Simulation summary

r2SCAN-D4//ωB97X-D3(BJ) gives the reactant complex of the gas-phase reaction Si(CH3)3(NHSi(CH3)3) + cyclo[OSiH2OSiH2] → Si(CH3)3(NHSiH2OSiH2OSi(CH3)3) (singlet; second reactant: a molecular model of a siloxane ring of two Si; surface modeled: silica) (remark: not checked against measurements) a ΔH_298 with respect to the isolated reactants of -21.1 kJ mol⁻¹. rev-vdW-DF2 predicts that CH3CH(CH3)O* on Al-terminated γ-TiAl(110) (1.37 nm² of surface per periodic cell) (remark: not checked against measurements; the surface itself rearranges; at best metastable in rev-vdW-DF2; may be far too high, as forms that rebuild the surface were set aside) has an average formation energy per adsorbate at a coverage of 8.8 nm⁻², relative to gas-phase CH4, H2O and H2 of 2.98 eV. PBEsol on HSE06 geometries predicts that B_Ga in gallium nitride (charge +1, spin 1/2, about C3v symmetry, nucleus: Ga with 4 N at 1.93 to 2.05 Å, 5.2 Å from the atom with the most spin, mean of 3 alike) (remark: the isotropic part lacks core polarization) has an A_iso(⁶⁹Ga) of -10.4 MHz and a ⁶⁹Ga anisotropic hyperfine parameter b (A∥ = a + 2b) of 1.10 MHz. ωB97M-V//r2SCAN+rVV10 predicts that the reaction Zr* + 4 F* + 2 Hacac(g) → Zr vacancy + ZrF2(acac)2(g) + 2 HF(g) at a top Zr atom (originally bonded to 6 F) on β-ZrF4(-111) (1.80 nm² cell) (remark: r2SCAN+rVV10 missed its lab check on which materials etch) has an overall energy of reaction per atom etched of 2.14 eV.